| Formula | Space group | Functional | Result |
|---|---|---|---|
| triclinic Sn<sub>5</sub>Ni<sub>10</sub>P<sub>3</sub> | #2 | DFT (r2SCAN) | N(E<sub>F</sub>) including spin-orbit coupling 0.39 per eV per atom |
| monoclinic Zn<sub>13</sub>Mo | #12 | DFT (r2SCAN) | volume 15.0 Å³ per atom |
| La3Zn2Al | P4/mmm | DFT (r2SCAN) | total magnetic moment per atom 0.06 μB per atom |
| La7OsBr12 | R-3 | r2SCAN+rVV10 | La–Os nearest-neighbor distance 2.82 Å; La–Br nearest-neighbor distance 3.02 Å |
| barium platinate (BaPtO₃) | #186 | DFT (r2SCAN) | magnitude of e²qQ/h at the O site 8.14 MHz; highest NQR transition frequency for O 2.40 MHz |
| orthorhombic Sr<sub>7</sub>SiN<sub>6</sub> | #60 | r2SCAN with spin–orbit coupling | VB spin splitting 0.00 meV; valence-band spin-splitting coefficient α 0.00 eV Å; spin-orbit-induced spin splitting in the conduction band 0.00 meV; conduction-band spin-splitting constant α 0.00 eV Å |
| triclinic C<sub>11</sub>H<sub>12</sub>N<sub>2</sub>O<sub>9</sub> | #2 | r2SCAN+rVV10 | electron effective mass m<sub>n</sub>* (density of states) 9.1 m0; conduction band effective density of states N<sub>c</sub> at 300 K 6.9e+20 cm⁻³; ΔE to next CB 0.13 eV; effective mass of holes 15 m0; valence band DOS mass 11 m0; 300 K effective density of valence-band states N<sub>V</sub> 9.1e+20 cm⁻³ |
| orthorhombic In<sub>2</sub>FeSbO<sub>7</sub> | #74 | r2SCAN+U | per-atom electron population of the occupied Fe(3d) states 5.6; VBM-referenced center of mass of the occupied Fe 3d partial DOS -5.82 eV; per-atom electron population of the occupied In(5s) states 0.6; VBM-referenced center of mass of the occupied In 5s partial DOS -5.67 eV; per-atom electron population of the occupied In(5p) states 0.7; VBM-referenced center of mass of the occupied In 5p partial DOS -4.05 eV |
| rhombohedral Ti<sub>2</sub>SbP | #160 | DFT (r2SCAN) | small-sphere absorption in water over the 400–700 nm range 13 μm²/μm³; small-sphere absorption in water over the 700–1350 nm range 4.9 μm²/μm³ |
| rhombohedral VNb<sub>6</sub>Tl<sub>2</sub>Cl<sub>18</sub> | #148 | r2SCAN with spin–orbit coupling | MAE/V -0.0023 MJ/m³; MCA energy -0.0091 meV per magnetic atom; spin magnetization 0.06 T |
| monoclinic Al<sub>2</sub>Rb<sub>3</sub>As<sub>3</sub> | #11 | r2SCAN+rVV10 | principal component of the electric field gradient at the aluminum site -1.79 ×10²¹ V/m²; η<sub>Q</sub>(Al) 0.63; magnitude of e²qQ/h at the Al site 6.36 MHz; highest NQR transition frequency for Al 1.79 MHz |
| orthorhombic ScMnZnS<sub>4</sub> | #74 | DFT (r2SCAN) | magnitude of e²qQ/h at the Mn site 12.8 MHz; highest NQR transition frequency for Mn 3.81 MHz; principal component of the electric field gradient at the scandium site 0.63 ×10²¹ V/m²; η<sub>Q</sub>(Sc) 0.96; magnitude of e²qQ/h at the Sc site 3.35 MHz; highest NQR transition frequency for Sc 0.646 MHz |
| hexagonal FeTi<sub>6</sub>Sb<sub>2</sub> | #189 | DFT (r2SCAN) | ε′(633 nm) 1.3; absorptive part ε<sub>2</sub> of the complex permittivity for 633 nm light 21 |
| SrGe2O3S2 | P21/c | DFT (r2SCAN) | effective mass of electrons at an angle of 21° to [101] 0.38 m0; electron effective mass along the b axis 0.39 m0; effective mass of electrons at an angle of 10° to [10−1] 0.43 m0 |
| hexagonal Y<sub>3</sub>C<sub>2</sub>Bi | #194 | DFT (r2SCAN) | interband ε<sub>2</sub> at 0.5 eV 10; interband ε<sub>2</sub> at 0.75 eV 15; interband ε<sub>2</sub> at 1 eV 8.3; interband ε<sub>2</sub> at 1.25 eV 5.8; interband ε<sub>2</sub> at 1.5 eV 5.8; interband ε<sub>2</sub> at 2 eV 9.1 |
| triclinic MnSrLi<sub>2</sub>Cl<sub>8</sub> | #2 | r2SCAN+U+rVV10 | volume 23.4 Å³ per atom |
| orthorhombic SnAgNaBr<sub>4</sub> | #74 | r2SCAN+rVV10 | convex hull distance ΔE<sub>hull</sub> 45 meV atom⁻¹; atomization energy per atom 2.91 eV/atom; volumetric mass density 4.38 g cm⁻³; SOC-corrected formation energy -0.942 eV/atom |
| K2PdS8O26 | P-1 | DFT (r2SCAN) | per-atom electron population of the occupied O(2p) states 4.7; VBM-referenced center of mass of the occupied O 2p partial DOS -4.01 eV |
| tetragonal Zn<sub>2</sub>Pt<sub>3</sub>Ti | #123 | DFT (r2SCAN) | abs(m<sub>spin</sub>) on Ti (SOC) 0.60 μ_B |
| Ba2PdAl | R3m | r2SCAN+rVV10 | principal component of the electric field gradient at the palladium site 6.31 ×10²¹ V/m²; η<sub>Q</sub>(Pd) 0.00; magnitude of e²qQ/h at the Pd site 101 MHz; highest NQR transition frequency for Pd 30.2 MHz; principal component of the electric field gradient at the aluminum site 1.41 ×10²¹ V/m²; η<sub>Q</sub>(Al) 0.00 |
| tetragonal Zn<sub>15</sub>Cu<sub>4</sub>Mn | #123 | DFT (r2SCAN) | total magnetic moment per atom 0.15 μB per atom |
| monoclinic C<sub>16</sub>H<sub>13</sub>N<sub>3</sub>O<sub>5</sub> | #4 | r2SCAN+rVV10 | conduction-band effective mass 13.00 m0 |
| rhombohedral OsAgF<sub>6</sub> | #148 | DFT (r2SCAN) | ⟨V<sub>Bader</sub>⟩(Ag) 19.7 Å3; ⟨V<sub>Bader</sub>⟩(Os) 10.5 Å3; ⟨V<sub>Bader</sub>⟩(F) 15.1 Å3 |
| hexagonal InPtTb | #189 | DFT (r2SCAN) | per-atom electron population of the occupied In(5p) states 2.2; normalized first moment of the occupied In 5p projected density of states about E<sub>F</sub> -2.74 eV |